Relaxed structures from a DFT study of the gas-phase protolysis TaCl5 + CH3CH2OH → Ta(CH3CH2O)Cl4 + HCl

They can include metastable forms and fragments. Learned potentials proposed many of the starting structures.

The reactants' complex (2 C, 5 Cl, 6 H, 1 O and 1 Ta atoms, singlet), relaxed in ωB97X-D3(BJ):
15
pbc="F F F"
Ta 1.566 1.386 -0.609
Cl 0.93 1.27 -2.836
Cl 2.519 -0.718 -0.782
Cl 3.405 2.649 -0.944
Cl 0.011 3.119 -0.322
Cl 1.796 1.275 1.709
C -1.767 -1.664 0.354
H -1.922 -2.458 1.101
H -1.631 -2.133 -0.632
H -2.679 -1.046 0.33
C -0.552 -0.846 0.735
H -0.654 -0.364 1.719
H 0.365 -1.447 0.74
O -0.313 0.191 -0.255
H -1.075 0.786 -0.309
